First-principles data

Li<sub>2</sub>AlCrO<sub>4</sub> in R-3m by r2SCAN+U => energy of formation -2.69 eV per atom
RbCuF<sub>4</sub> in P4<sub>2</sub>/m by PBE0 => calculated band gap 5.22 eV
defect chalcopyrite mercury gallium telluride by r²SCAN => electronic permittivity by r2SCAN 10.03
Co<sub>4</sub>Be<sub>2</sub>AlB in I4/mmm by r²SCAN => calculated band gap 0.00 eV